First-principles data

Formula  Method  Remark  Result
Fe5Si3 on Si(001), with segregated Al  r2SCAN with HSE06 band edges  this method failed its lab check  n-SBH 0.53 eV; p-SBH 0.59 eV
cubic SrTiO3(100) on β-NaN3(01-12)  r2SCAN+rVV10  -  work per unit area to separate the interface into two free surfaces 0.78 J/m²; minimum distance across the interface d_min 2.31 angstrom; interface dipole 1.23 eV
zircon-type HfSiO4(101)/cubic GaP(110) stack  r2SCAN+rVV10 with HSE06 band edges  -  hole barrier from the film into the substrate -2.13 eV; electron barrier from the substrate into the film 2.95 eV
HfSiS/monolayer PdSe2 contact  r2SCAN+rVV10  -  ideal work of separation (unrelaxed) 0.282 J/m²; height of the monolayer above the substrate surface 3.092 angstrom; contact work function 4.765 eV; vacuum level with the sheet relative to that without it -0.012 eV
hexagonal AlB2(10-11) on cubic SrCl2(111)  r2SCAN+rVV10  this method failed a lab check: work of separation  work per unit area to separate the interface into two free surfaces 0.38 J/m²
cubic CdTe(110) covered by cubic BaMoO3(110)  r2SCAN+rVV10 with HSE06 band edges  this method failed a lab check: a barrier's change between two metals on one substrate  n-SBH -0.24 eV; p-SBH 1.53 eV
Mo(110) on top of YAlO3(100)  r2SCAN+rVV10  this method failed a lab check: a work of adhesion's change between two substrates  reversible work per unit area to separate the interface into two free surfaces 1.80 J/m²; interfacial work of adhesion (bounded above by 2γ of the metal) 1.80 J/m²; angle of contact 118 degrees
orthorhombic InVO4(010) on cubic BP(111)B  r2SCAN+rVV10  -  work per unit area to separate the interface into two free surfaces 1.37 J/m²; minimum distance across the interface d_min 1.61 angstrom; interface dipole 0.59 eV
Pt(111) on top of AlN(10−10)  r2SCAN+rVV10  this method failed its lab check  reversible work per unit area to separate the interface into two free surfaces 2.76 J/m²; interfacial work of adhesion (bounded above by 2γ of the metal) 2.76 J/m²; angle of contact 72 degrees
Fd-3m ZrMo2(111) on R-3m Bi2Se3(0001)  r2SCAN+rVV10 with HSE06 band edges  this method failed a lab check: a barrier's change between two metals on one substrate  p-SBH 0.90 eV
4H-SiC channel with an a-Ca0.6Er0.4O1.03N0.11 dielectric  dielectric-dependent PBE0  a learned potential made the glass; 4f levels left out  calculated gate dielectric bandgap 3.721 eV
Sb on CdTe(110)  r2SCAN meta-GGA  -  interface energy 0.52 J/m²
tetragonal CaMoO4(001) on rhombohedral Bi2GeTe4(0001)  r2SCAN+rVV10  -  work per unit area to separate the interface into two free surfaces 0.27 J/m²; minimum distance across the interface d_min 3.18 angstrom; interface dipole 0.26 eV
AlSb–InGaAs (In content 87.5%) heterointerface grown on GaSb(001)  HSE06 with spin–orbit coupling  -  electron barrier from the first layer into the second layer -1.388 eV; hole barrier from the first layer into the second layer 0.151 eV; calculated Eg(first layer) 1.456 eV; calculated Eg(second layer) 0.218 eV
GaN channel with an a-Nb0.9Ta0.1O2.5 dielectric  r2SCAN with hybrid band edges  a learned potential made the glass; this method failed a lab check: barrier for electrons  conduction band offset (insulator relative to the semiconductor) 0.926 eV
α-AlAsO4(0001) on trigonal Ho2O2Se(0001)  r2SCAN+rVV10  -  work per unit area to separate the interface into two free surfaces 1.28 J/m²; minimum distance across the interface d_min 1.73 angstrom; interface dipole 0.56 eV